Calculated properties

1. CH3* on Mo(110), surface cell area 1.12 nm²: r2SCAN+rVV10//rev-vdW-DF2 (remark: at best metastable in rev-vdW-DF2; a forced packing, past saturation) mean adsorption energy per adsorbate at 12.5 per nm² (negative values mean binding) -1.50 eV
2. N(CH3)3* on Ru(0001), surface cell area 1.02 nm²: r2SCAN+rVV10//rev-vdW-DF2 mean adsorption energy per adsorbate at 1.0 per nm² (negative values mean binding) -1.56 eV, mean adsorption energy per adsorbate at 2.0 per nm² (negative values mean binding) -1.33 eV, mean adsorption energy per adsorbate at 2.9 per nm² (negative values mean binding) -1.14 eV
3. an adlayer of AlCl on Rh(111), 1.01 nm² cell: optB88-vdW//rev-vdW-DF2 (remark: not checked against measurements; the surface itself rearranges) mean adsorption energy per adsorbate at 11.9 per nm² (negative values mean binding) -3.00 eV
4. an adlayer of CH3 on Al/Ir-terminated IrAl(110), 1.02 nm² cell: RPBE//rev-vdW-DF2 (remark: not checked against measurements) mean adsorption energy per adsorbate at 9.8 per nm² (negative values mean binding) -1.18 eV, mean adsorption energy per adsorbate at 10.8 per nm² (negative values mean binding) -1.00 eV, mean adsorption energy per adsorbate at 11.7 per nm² (negative values mean binding) -0.84 eV
5. 1,3-CHD/Ir(211), 1.82 nm² cell, chd: 1,3-cyclohexadiene: r2SCAN+rVV10//rev-vdW-DF2 (remark: not checked against measurements; a forced packing, past saturation) mean adsorption energy per adsorbate at 4.4 per nm² (negative values mean binding) -1.34 eV
6. CH3 adlayer on the Si/Ti-terminated C54-TiSi2(131) surface (a < b < c), surface cell area 1.11 nm²: RPBE//rev-vdW-DF2 (remark: not checked against measurements; the surface itself rearranges; at best metastable in rev-vdW-DF2) mean adsorption energy per adsorbate at 11.8 per nm² (negative values mean binding) -0.94 eV
7. CH3 adsorbed on Co/Si-terminated CoSi2(110), surface cell area 1.21 nm²: rev-vdW-DF2 (remark: not checked against measurements) mean adsorption energy per adsorbate at 11.5 per nm² (negative values mean binding) -1.68 eV
8. an adlayer of CH3 on Si-terminated tetragonal MoSi2(112), 1.24 nm² cell: RPBE//rev-vdW-DF2 (remark: not checked against measurements; the surface itself rearranges; may be far too high, as forms that rebuild the surface were set aside) mean adsorption energy per adsorbate at 11.3 per nm² (negative values mean binding) -1.18 eV, mean adsorption energy per adsorbate at 12.1 per nm² (negative values mean binding) -0.97 eV